Compound, Symmetry, Case, Functional, Remark, Result
glassy Hf₂Si₂O₅N₂, -, "reaction Si-N + HF → Si-F + H-N of one molecule with one Si-N bond, a single 1.7 Å bond taken as typical, Si under attack has 2 Si–O and 2 Si–N bonds, leaving N bridges 3 Si with angles of 122° and 123° to the attacked bond", PBE0-D3(BJ) on r2SCAN+rVV10 geometries, not checked against measurements; a learned potential made the glass; other bonds change too; the search is unsure in glasses with a metal, energy of the molecule beside the bond before it reacts (relative to the free gas and the empty glass) -0.76 eV
alpha-Al2O3, R-3c, "Si on Al's site next to interstitial O, in its lowest form at each charge", r²SCAN, not checked against measurements, "lowest principal value of the elastic dipole (positive if it expands the crystal) (charge -3, Fermi level at the valence band top) 4.8 eV; middle principal value of the elastic dipole (positive if it expands the crystal) (charge -3, Fermi level at the valence band top) 47.1 eV; highest principal value of the elastic dipole (positive if it expands the crystal) (charge -3, Fermi level at the valence band top) 52.7 eV"
4H-SiC, -, "B_C-V_C associate, energetically preferred configuration in each charge state", r²SCAN, not checked against measurements, "relaxation volume (charge +1, Fermi level at the valence band top) 4.5 Å³; relaxation volume (charge +1, Fermi level at the conduction band bottom) 4.9 Å³; slope of the formation energy with tensile biaxial strain in the (001) plane (charge +1, Fermi level at the valence band top) -126 meV/%; slope of the formation energy with tensile strain under uniaxial stress along [100] (charge +1, Fermi level at the valence band top, minimum over orientations) -70 meV/%; slope of the formation energy with tensile strain under uniaxial stress along [100] (charge +1, Fermi level at the valence band top, maximum over orientations) -25 meV/%"
clean Ru(0001), -, "AlCl3 adsorbed on a full inhibitor layer of butanethiol (bound by BuSH → C4H9S* + ½ H2; 5.7 per nm²), 1.57 nm² supercell", r2SCAN+rVV10, not checked against measurements, molecular adsorption energy (negative if bound) -0.51 eV
OH-terminated α-cristobalite SiO₂(101) with 4.9 single Si-OH groups per nm², -, "band of the rock of SiH2 bonded to I and O (mixed with the twist of SiH2 bonded to I and O; skeletal bend at SiH2 bonded to I and O; one mode per cell) at the reacting site after the step O-H* + SiH2I2 → O-SiH2I* + HI, cell area 1.6 nm²", rev-vdW-DF2, such values missed their lab check in r2SCAN+rVV10; the product may have lower forms, harmonic wavenumber 558 cm-1
a-InGaZnO₄ (cooled at 270 K/ps) with interstitial H, -, "mean across sites, E_F at CBM, reservoir ½H₂", r²SCAN, a learned potential made the glass; not checked against measurements, "formation energy (charge +1) -0.88 eV; formation energy (charge -1, counting only the hydride at -1) 1.03 eV"
SiMe3(NHSiMe3) adsorbed on bare monoclinic HfO2(-111), -, "adsorbed as the whole molecule, 0.76 per square nanometre", r2SCAN+rVV10, "at best metastable, as a reacted form is lower in r2SCAN+rVV10", net Bader charge on the adsorbate 0.07 e; vacuum level shift on adsorption -0.99 eV
the aqueous reaction H3PO4 + Zr(OH)3(OZrF3) → ZrF3(OP(O)(OH)2) + Zr(OH)4, -, "undissociated molecules at 1 mol/L in pure water, no explicit solvent", r2SCAN-D4/SMD//B3LYP-D4, checked against only a few measurements, Gibbs energy of reaction at 25 °C 5.1 kJ/mol
Ti(NH2)CpCl3 adsorbed on N/Ti-terminated TiN(100), -, -, r2SCAN+rVV10//rev-vdW-DF2, the same calculation in rev-vdW-DF2 missed its lab check, "formation energy (against Ti(s), CH4(g), HCl(g), NH3(g) and H2(g)) -2.71 eV"
Hf(OiPr)4 adsorbed on bare β-Mo2N(001), -, "adsorbed as the whole molecule, 0.69 per square nanometre", vdW-DF2, "the surface is metastable, as it has a lower form", shortest bond from adsorbate O to surface Mo 2.23 Å
(0001) surface of β-Si₃N₄ with NH₂ and NH coverages of 6.0 and 6.0 nm⁻², -, "adsorbed product of the step N-H* + HfI4 → N-HfI3* + HI, adsorbed at a surface density of 0.67 × 10¹⁴ per cm²", r2SCAN on r2SCAN+rVV10 geometries, the product may have lower forms, shift of the vacuum level by the adsorbate (relative to the adsorbate-free surface) 2.09 eV
"first-formed intermediate of the aqueous etch step in which H2O, with the help of HF, breaks the Si-N bond of SiF₃-NHSiH₃ (a cluster representing silicon nitride)", -, "3 further explicit waters, etchant at 1 mol/L, associative path; at this point: adduct", ωB97M-V/SMD//B3LYP-D4, -, Si-N Wiberg bond order (bond to the leaving group) 0.75; intrinsic atomic orbital charge on the central Si 1.98 e; intrinsic atomic orbital charge on the leaving N -1.19 e; Si-O Wiberg bond order (new bond) 0.54